intermetallic AgYAl₄ (Immm, #71) by DFT (PBEsol) -> D_calc 4.458 g/cm³, average nearest-neighbour interatomic distance 2.761 angstrom, unit cell dimension a 4.341 angstrom, lattice constant b 6.287 angstrom, cell parameter along the c axis 8.316 angstrom, ⟨dNN⟩ (Ag site, 14-fold coordination) 3.060 angstrom
ordered In₀.₅Ga₀.₅BiO₄ (P1̄, #2) by TPSSh -> computed direct gap Eg,dir 0.580 eV
Cs3K2AgSb2 (R-3m), -1.5% biaxial strain in the (0001) plane by TPSSh -> computed bandgap 1.66 eV
silver cadmium aluminum sulfide (AgCdAlS₃) (Cm, #8) by DFT (PBEsol) -> Hill-averaged shear modulus GH 19.02 GPa, aggregate Young's modulus Y (VRH) 52.20 GPa, Voigt-Reuss-Hill Poisson ratio ν_VRH 0.372, polycrystalline longitudinal sound velocity 4.650 km s⁻¹, isotropic aggregate VS 2.099 km s⁻¹
tin silicide (SnSi₅) (I4̄m2, #119) by GFN1-xTB (tight binding) (remark: without LO-TO splitting) -> ω_max(Γ) 455 cm⁻¹
tungsten tin molybdenum sulfide (WSnMo₂S₈) (P6̄m2, #187) by HSE06+D3(BJ) -> volume per atom 17.7 Å³/atom
manganic fluoride (Pm3̄m, #221) by HSE06 hybrid DFT -> computed bandgap 0.00 eV
tantalum hafnium vanadium nitride (TaHfVN₃) (P6̄, #174) by SevenNet-0 (machine-learned potential) -> elastic stiffness constant C44 47.00 GPa, Voigt-Reuss-Hill Poisson ratio ν_VRH 0.396, polycrystalline longitudinal sound velocity 5.383 km s⁻¹, isotropic aggregate VS 2.230 km s⁻¹, ΘD (elastic) 334.2 K